Calculated properties

compound	space group	case	functional	remark	result
MgAg2Cu	Fm-3m	-	SOGGA	-	density of states within about 0.2 eV of the Fermi level 0.301 states/eV per atom; mean Fermi velocity 12.12 10⁵ m/s
CaCu₄Zn₂	#139	(101) surface plane, 3.9 Å slab	DFT (r2SCAN)	doubtful: the k-mesh, or the interpolation on it, may be too coarse	density of states within about 0.2 eV of the Fermi level 0.312 states/eV per atom
AgMoPt₂	#123	(110) surface plane, 5.9 Å slab	HISS+SOC	-	density of states within about 0.2 eV of the Fermi level 0.406 states/eV per atom
rock-salt CTa	#225	(001) surface plane, 6.7 Å slab	r2SCAN+rVV10	-	density of states within about 0.2 eV of the Fermi level 0.307 states/eV per atom
Ca₂InPt₂	#15	(010) surface plane, 11.3 Å slab	HISS	-	density of states within about 0.2 eV of the Fermi level 0.357 states/eV per atom
Hf₄MoPd	#123	(110) surface plane, 9.4 Å slab	DFT (PBEsol)	-	density of states within about 0.2 eV of the Fermi level 1.128 states/eV per atom
AlLa₂Si	#11	(110) surface plane, 10.0 Å slab	HISS	-	density of states within about 0.2 eV of the Fermi level 0.441 states/eV per atom
Pd₂PtSe₃Te₃	#146	isolated sheet, number of layers: 4	r2SCAN+D3(BJ)	-	density of states within about 0.2 eV of the Fermi level 0.384 states/eV per atom
Ge₄Ni₃	#12	-	hybrid DFT (HSE06)	-	density of states within about 0.2 eV of the Fermi level 0.299 states/eV per atom
CuGaPd	#107	-	DFT (PBEsol)	-	density of states within about 0.2 eV of the Fermi level 0.344 states/eV per atom; mean Fermi velocity 9.093 10⁵ m/s; elastic constant C11 156.2 GPa; elastic constant C12 163.9 GPa; elastic constant C13 151.8 GPa; elastic constant C33 204.4 GPa
BiCaMg	#139	(100) surface plane, 6.8 Å slab	v2-sregTM	doubtful	density of states within about 0.2 eV of the Fermi level 0.450 states/eV per atom
N₅Ti₃Zr₂	#71	(010) surface plane, 4.4 Å slab	DFT (r2SCAN)	doubtful	density of states within about 0.2 eV of the Fermi level 0.487 states/eV per atom
Mn2Ag2AlS6	-	(010) film, about 10 Å thick (on the ordered crystal's own axes), with Te for the outermost S	DFT (r2SCAN)	-	density of states within about 0.2 eV of the Fermi level 0.122 states/eV per atom; spin polarisation near the Fermi level 93.07 %; largest spin moment on one atom 3.155 μB
Mo₆Nb	#166	-	SCAN+rVV10	-	density of states within about 0.2 eV of the Fermi level 0.482 states/eV per atom
B₄CaNb	#191	(11-20) surface plane, 6.2 Å slab	r2SCAN+D3(BJ)	-	density of states within about 0.2 eV of the Fermi level 0.449 states/eV per atom
CoSn	#194	-	hybrid DFT (HSE06)	-	density of states within about 0.2 eV of the Fermi level 0.395 states/eV per atom; mean Fermi velocity 6.470 10⁵ m/s
AuTe₄Y₅	-	(001)-oriented slab, approximately 9 Å thick, indexed in the ordered unit cell, with Gd on the outermost Y sites	DFT (PBEsol)	-	density of states within about 0.2 eV of the Fermi level 1.757 states/eV per atom; spin polarisation near the Fermi level -69.09 %; largest spin moment on one atom 6.960 μB
Te₂Ti₃	#139	isolated sheet, number of layers: 2	r2SCAN+rVV10	-	density of states within about 0.2 eV of the Fermi level 0.748 states/eV per atom
HfRu₄Zr₅	#123	(110) surface plane, 6.9 Å slab	DFT (PBEsol)	-	density of states within about 0.2 eV of the Fermi level 0.888 states/eV per atom
MoSi₂	#62	(001) surface plane, 12.5 Å slab	DFT (LDA)	-	density of states within about 0.2 eV of the Fermi level 0.217 states/eV per atom
MgGeSb2	P3m1	-	WC	-	density of states within about 0.2 eV of the Fermi level 0.433 states/eV per atom; mean Fermi velocity 3.301 10⁵ m/s
AgAlAu₄Mg₂	#166	(11-20) surface plane, 6.8 Å slab	DFT (PBEsol)	-	density of states within about 0.2 eV of the Fermi level 0.366 states/eV per atom
TiSnTaS6	Cm	sheet, 1 layer	BEEF-vdW	-	density of states within about 0.2 eV of the Fermi level 0.312 states/eV per atom
CoPtNiAl	R3m	-	DFT (r2SCAN)	-	density of states within about 0.2 eV of the Fermi level 0.677 states/eV per atom; mean Fermi velocity 3.628 10⁵ m/s; spin polarisation near the Fermi level -32.17 %; largest spin moment on one atom 1.607 μB
InLa₂Zn₂	#127	(100) surface plane, 7.2 Å slab	DFT (PBEsol)	-	density of states within about 0.2 eV of the Fermi level 1.029 states/eV per atom
Ni5Al	Pmmn	(010) surface, 11.1 Å film	hybrid DFT (HSE06)	-	density of states within about 0.2 eV of the Fermi level 0.259 states/eV per atom; spin polarisation near the Fermi level -28.37 %; largest spin moment on one atom 0.832 μB
Zr2Pt3Si4	Cmce	(110) surface, 10.1 Å film	DFT (r2SCAN)	-	density of states within about 0.2 eV of the Fermi level 0.313 states/eV per atom
Cr₂N₂TiW	#99	(110) surface plane, 4.1 Å slab	DFT (r2SCAN)	-	density of states within about 0.2 eV of the Fermi level 0.588 states/eV per atom
SrMn2C2	I4/mmm	(100) surface, 5.3 Å film	DFT (PBEsol)	-	density of states within about 0.2 eV of the Fermi level 0.670 states/eV per atom; spin polarisation near the Fermi level -46.82 %; largest spin moment on one atom 1.691 μB
AsRu₅Ta₂	#55	(100) surface plane, 10.8 Å slab	r2SCAN+D3(BJ)-ATM	-	density of states within about 0.2 eV of the Fermi level 0.614 states/eV per atom
Bi₃S₃Se	#11	(010) surface plane, 3.8 Å slab	hybrid DFT (HSE06)	doubtful	density of states within about 0.2 eV of the Fermi level 0.254 states/eV per atom
Pd4Au4Bi	I4/mmm	(100) surface, 8.7 Å film	v2-sregTM	-	density of states within about 0.2 eV of the Fermi level 0.504 states/eV per atom